Computed values

Crystal  System  Functional  Carbon-scandium distance in the transition-state geometry, for the bond that forms [Å]  Silicon-fluorine distance in the transition-state geometry, for the bond that forms [Å]  r(Si-C) at the TS, bond broken [Å]  ω_imag at the TS, lower bound on its absolute value [cm-1]
ScF3(100) at its fivefold site  ligand transfer F* + Si(CH3)4 → CH3* + SiF(CH3)3, which hands CH3 to a top Sc atom (originally bonded to 5 F), 1.62 nm² cell  r2SCAN+rVV10  2.30  1.87  2.64  187